Computed values

At the r2SCAN+SOC level, the (001) surface of CoWP [Pnma] (13.5 Å film) shows a work function of 4.37 eV.
At the GGA-PBE level, the (101) surface of L10 NiFe [P4/mmm] (8.2 Å film) shows a work function of 4.89 eV.
At the DFT-LDA level, the (100) surface of PtNiAlAs [Pmn21] (7.4 Å film) shows a work function of 4.97 eV.
At the GGA-PBEsol level, the (010) face of HfO4W [Cmmm] (film thickness 13.9 Å) shows a work function of 3.65 eV.
At the PBE+D3(BJ) level, the (110) surface of B2 AuMg [Pm-3m] (4.6 Å film) shows a work function of 3.90 eV.
At the RPBE+D3+SOC level, the (110) face of CsLaSi4 [C222_1] (film thickness 6.7 Å) shows a work function of 2.16 eV.
According to GGA-PBE, the (110) surface of TaNbRu2 [P4/mmm] (6.5 Å film) has a work function of 4.55 eV.
In experiments on VO2 (P21/c), the work function is 4.81 eV. At the DFT-LDA level, the (100) face of O2V(R) (film thickness 9.2 Å) shows a work function of 5.94 eV.
According to GGA-PBEsol, a (11-20) thin film of HfZr (≈8 Å thick, Hf → Al substitution at the outermost Hf sites) has a work function of 3.55 eV.
According to GGA-PBEsol, a (001) film of Ag2In5 (about 7 Å thick ({210} on the underlying cubic axes)) has a work function of 4.20 eV.
At the GGA-PBEsol level, the (010) face of H4HfZr [C2/m] (film thickness 3.5 Å) shows a work function of 2.22 eV.
At the GGA-PBE level, the (111) face of L12 AuPd3 (film thickness 9.1 Å) shows a work function of 5.33 eV.
At the GGA-PBEsol level, a (0001) thin film of Pb (thickness ≈ 12 Å) shows a work function of 3.81 eV.
According to GGA-PBE, the (10-10) face of HfN3Zr2 [P-3m1] (film thickness 11.2 Å) has a work function of 3.80 eV.
At the DFT-LDA level, the (10-10) surface of VMoN2 [P-3m1] (9.7 Å film) shows a work function of 4.73 eV.
According to GGA-PBE, a (001) film of WMo2Si6 (about 10 Å thick ({100} on the underlying tetragonal axes), with Ti for the outermost Mo) has a work function of 4.34 eV.
At the GGA-PBE level, the (100) face of B2CoMn [Pmn2_1] (film thickness 9.1 Å) shows a work function of 4.96 eV.
At the GGA-PBEsol level, the (11-20) face of nickeline (AsNi) [P6_3/mmc] (film thickness 7.2 Å) shows a work function of 4.97 eV.
At the DFT-LDA level, a 2D sheet of alpha-Cl3Mo (2-layer-thick film) (remark: doubtful) shows a work function of 5.29 eV.
According to rev-vdW-DF2, the (110) face of C2HfTi [P4/mmm] (film thickness 6.7 Å) has a work function of 4.32 eV.
Experimentally, NTi (Fm-3m) has a work function of 4.6 eV. At the DFT-LDA level, the (001) face of δ-NTi (film thickness 4.2 Å) shows a work function of 2.97 eV.
According to PBEsol+D3(BJ)+SOC, a 2D sheet of SSnTe [P3m1] (3-layer-thick film) (remark: doubtful) has a work function of 4.90 eV.
At the DFT-LDA level, the (100) surface of CaBGeP [P4/nmm] (6.0 Å film) shows a work function of 4.30 eV.
At the r2SCAN meta-GGA level, the (100) face of Ca5Sr [C2/m] (film thickness 6.5 Å) shows a work function of 2.87 eV.